First-principles data

r2SCAN gives Ta2Zr3MoC6 [#156] a calculated band gap of 0.0 eV.

rSCAN predicts that MgSc2O4 [#139] has a calculated band gap of 2.9 eV.

PBEsol predicts that Cd5ZnTe6 [#156] ((11-20) biaxial strain, ε = +2.25%) has a calculated band gap of 0.5 eV.

LDA gives Co3Pd3Sb2 [#99] a calculated band gap of 0.0 eV.